DFT results

4H-SiC (P6₃mc), point defect Te_C, 4H phase, carbon k position, net charge +2 on the defect / PBEsol (remark: from a small supercell, whose images affect the defect strongly) / Te self-force constant along the softest principal axis 23.5 eV/Å² / middle eigenvalue of the on-site force-constant matrix of Te 23.5 eV/Å² / Te self-force constant along the stiffest principal axis 24.0 eV/Å²